Calculated properties

* zinc rhodium oxide (Fd3̄m): r²SCAN with spin–orbit coupling valence spin splitting 0.00 meV, valence spin splitting coefficient α 0.00 eV Å, conduction spin splitting 0.00 meV, conduction spin splitting coefficient α 0.00 eV Å
* Ba₄GaN₃O (Pbca): r²SCAN with spin–orbit coupling valence spin splitting 0.00 meV, valence spin splitting coefficient α 0.00 eV Å, conduction spin splitting 0.00 meV, conduction spin splitting coefficient α 0.00 eV Å
* O₁₃Sb₂Se₄ (Pc): r²SCAN with spin–orbit coupling valence spin splitting 0.00 meV, conduction spin splitting 0.00 meV
* double perovskite Ba₂MgO₆U: r²SCAN with spin–orbit coupling valence spin splitting 0.00 meV, valence spin splitting coefficient α 0.00 eV Å, conduction spin splitting 0.00 meV, conduction spin splitting coefficient α 0.00 eV Å
* InAl11O17 (P63/mmc): r²SCAN with spin–orbit coupling valence spin splitting 0.00 meV, valence spin splitting coefficient α 0.00 eV Å, conduction spin splitting 0.00 meV, conduction spin splitting coefficient α 0.00 eV Å
* cesium potassium lanthanum bromide (Cs₂KLaBr₆) (P2₁/c): r²SCAN with spin–orbit coupling valence spin splitting 0.00 meV, valence spin splitting coefficient α 0.00 eV Å, conduction spin splitting 0.00 meV, conduction spin splitting coefficient α 0.00 eV Å
* cesium copper hydride (CsCu₂H₃) (Cmcm): r²SCAN with spin–orbit coupling valence spin splitting 0.00 meV, valence spin splitting coefficient α 0.00 eV Å, conduction spin splitting 0.00 meV, conduction spin splitting coefficient α 0.00 eV Å
* NaMg2AlF8 (Cmmm): r²SCAN with spin–orbit coupling valence spin splitting 0.00 meV, valence spin splitting coefficient α 0.00 eV Å, conduction spin splitting 0.00 meV, conduction spin splitting coefficient α 0.00 eV Å
* K2Zn2Si8O19 (C2): r²SCAN with spin–orbit coupling valence spin splitting 2 meV, conduction spin splitting 0.00 meV
* CdGeNa₂Se₄ (C2): r²SCAN with spin–orbit coupling valence spin splitting 32 meV, valence spin splitting coefficient α 0.32 eV Å, conduction spin splitting 0.00 meV, conduction spin splitting coefficient α 0.09 eV Å
* ScGaAl2O6 (C2/c): r²SCAN with spin–orbit coupling valence spin splitting 0.00 meV, valence spin splitting coefficient α 0.00 eV Å, conduction spin splitting 0.00 meV, conduction spin splitting coefficient α 0.00 eV Å
* C₁₆H₁₁NO₃ (P1̄): r²SCAN with spin–orbit coupling valence spin splitting 0.00 meV, valence spin splitting coefficient α 0.00 eV Å, conduction spin splitting 0.00 meV, conduction spin splitting coefficient α 0.00 eV Å